Calculated properties

| Compound | Case | Functional | Remark | Result |
|---|---|---|---|---|
| H-covered Si(001)-2×1 | band of the Ge-B stretch of BH2 bonded to Ge and Si (mixed with the twist of BH2 bonded to Ge and Si; one mode per cell) at the reacting site after the step BH3(g) + H* → BH2* + H2(g) (at a surface Ge atom next to Si), 2.4 nm² cell | rev-vdW-DF2 | not checked against measurements; the product may have lower forms | infrared band strength per cell for out-of-plane polarisation 0.1 km/mol |
| α-cristobalite SiO<sub>2</sub>(101) with a single-silanol density of 4.9 nm⁻² | band of the rock of CH3 bonded to C (mixed with the C-O stretch of O bonded to Al and C; the 2nd highest in wavenumber of 3 such; one mode per cell) at the reacting site after the step O-SiMe3* + AlMe2(OiPr) → O-AlMe(OiPr)* + SiMe4 (earlier: SiMe3(NMe2) binds at O-H and loses NMe2 as HNMe2), 1.6 nm² cell | rev-vdW-DF2 | not checked against measurements; the product may have lower forms | infrared band strength per cell for out-of-plane polarisation 5.3 km/mol |
| clean (0001) surface of ruthenium | band of the bend of CH bonded to two C and Co (the 2nd highest in wavenumber of 6 such; one mode per cell) at the reacting site after the step CoCp(CO)2 → Co(C5H5)(CO)* + CO*, 1.0 nm² cell | rev-vdW-DF2 | not checked against measurements; the product may have lower forms | infrared band strength per cell for out-of-plane polarisation 0.0 km/mol |
| (10-10) face of beta-Si<sub>3</sub>N<sub>4</sub> carrying 4.5 NH<sub>2</sub> sites and 4.5 NH sites per nm² | band of the symmetric N-H stretch of weakly hydrogen-bonded NH2 bonded to Si (one mode per cell) at the reacting site after the step N-H* + HfCl4 → N-HfCl3* + HCl, 1.3 nm² cell | GGA-PBEsol | not checked against measurements; the product may have lower forms | infrared band strength per cell for out-of-plane polarisation 1.8 km/mol |
| AlN(10-10) fully covered with Al–OH and N–H groups (one adsorbate per top-layer Al or N) | band of the antisymmetric deformation of CH3 bonded to Si (6 modes per cell) at the reacting site after the step O-H* + SiMe3(NMe2) → O-SiMe3* + HNMe2, 0.9 nm² cell | r2SCAN+rVV10 | not checked against measurements; the product may have lower forms | infrared band strength per cell for out-of-plane polarisation 4.9 km/mol |
| bare Mo(110) | band of the symmetric Mo-C stretch of CH3 bonded to three Mo (mixed with the rock of CH3 bonded to three Mo; one mode per cell) at the reacting site before the step Me* → CH2* + H* (earlier: Me is adsorbed alone), 1.1 nm² cell | r2SCAN+rVV10 | not checked against measurements | infrared band strength per cell for out-of-plane polarisation 0.1 km/mol |
| α-Al<sub>2</sub>O<sub>3</sub>(1-102) (hydroxylated, terminal OH: 4.1 nm⁻², bridging OH: 4.1 nm⁻²) | band of the O-H stretch of OH bonded to three Al (one mode per cell) at the reacting site after the step O-H* + HfCl4 → O-HfCl3* + HCl, 1.2 nm² cell | GGA-PBEsol | not checked against measurements; the product may have lower forms; rough, from few k-points | in-plane infrared intensity I<sub>x</sub> + I<sub>y</sub> per cell 79 km/mol |
| clean (2 × 1) Ge(001) surface | band of the symmetric C-H stretch of CH3 bonded to Si (one mode per cell) at the reacting site after the step SiH3CH3(g) → SiH2CH3* + H* (at the two atoms of one dimer (bare Ge and bare Ge)), 2.6 nm² cell | r2SCAN+rVV10 | not checked against measurements; the product may have lower forms | infrared band strength per cell for out-of-plane polarisation 0.0 km/mol |
| a-InGaZnO<sub>4</sub> terminated by OH at an areal density of 6.9 nm⁻² | band of the bend of OH bonded to Ga and In (the highest in wavenumber of 4 such; one mode per cell) at the reacting site after the step O-H* + O-WF5* → (O)2WF4* + HF (earlier: WF6 binds at O-H and loses F as HF), 1.2 nm² cell | GGA-PBEsol | not checked against measurements; one small patch, and a learned potential made the glass; the product may have lower forms | infrared band strength per cell for out-of-plane polarisation 3.7 km/mol |
| hydroxylated m-HfO<sub>2</sub>(-111) with 2.3 terminal and 2.3 bridging OH groups per nm² | band of the bend of OH bonded to two Hf (the lower in wavenumber of 2 such; 2 modes per cell) at the reacting site before the step O-H* + SiH3(NSi2H6) → O-SiH3* + disilazane, 1.3 nm² cell | rev-vdW-DF2 | not checked against measurements | infrared band strength per cell for out-of-plane polarisation 49 km/mol |